## ordered IrAl$_{0.5}$Ga$_{0.5}$O$_{4}$ (Imm2)
DFT-PBEsol results
density of states within about 0.4 eV of the Fermi level: 0.359 states/eV per atom
energy of mixing from IrGaO4 and IrAlO4 in the I41md structure: 2.435 meV/atom

## ScInS$_{3}$ (P2$_{1}$/m), freestanding sheet, layer number N = 1
HSE06+D3 results
calculated band gap: 3.0 eV

## CaLaPdAg (Pm)
PET-OMat-S (machine-learned potential) results
shear modulus (Hill average): 17.02 GPa
Young's modulus (Hill average): 45.60 GPa
Poisson's ratio (Hill average): 0.339
longitudinal speed of sound in a polycrystal: 3.370 km/s
transverse speed of sound in a polycrystal: 1.662 km/s
elastic Debye temperature: 186.3 K

## Rb4Al5In (Imm2)
DFT-PBEsol results
remark: doubtful: the cell and its end members may not have kept one structure
energy of mixing from Rb2In3 and Rb2Al3 in the I4/mmm structure: 11.58 meV/atom